Computed values

r2SCAN+rVV10 run on tialite (dialuminium titanium pentaoxide), Cr substitutional on Al, 12.5% Cr-doped finished: theoretical widest gap in the density of states around E_F = 1.914 eV, theoretical gap between the highest occupied and lowest unoccupied levels = 1.914 eV
HSE06 run on Ag7Cu2 in C2/m, (100) slab, 13.0 Å thick layer (remark: doubtful: it includes the strain energy of another functional's geometry) finished: surface energy γ = 1.08 J/m²
r2SCAN run on GaAl2B2As5 in R3m, (11-20) slab, 3.8 Å thick layer finished: surface energy γ = 0.47 J/m²
HSE06 run on Ta2W3Mo2, (10-11)-oriented film, ~11 Å thick, indexed on the ordered crystal's axes finished: workfunction = 3.92 eV
HSE06+D3(BJ) run on InSiTe3 in P-31m, Sn substitutional on In, site fraction 1/6 (remark: doubtful: it includes the strain energy of another functional's geometry) finished: substitution energy E_sub = 0.58 eV
HSE06 run on Y2AuAg3 in P4mm, (110) surface, 10.4 Å film (remark: doubtful) finished: DOS near E_F (about ±0.2 eV) = 0.501 states/eV per atom
BEEF-vdW run on Ca4Au3Sb in I4/mmm, Pt substituting for Au (14-fold site), 1 in 12 (remark: doubtful: it includes the strain energy of another functional's geometry) finished: substitution energy E_sub = 0.04 eV
PBEsol run on Sc2Ag2C in R-3m, (10-11) slab, 11.2 Å thick layer (remark: doubtful: the cells may differ in a second way, such as a distortion that only some of them made, so their differences needn't come from the stated change) finished: surface energy γ = 1.11 J/m²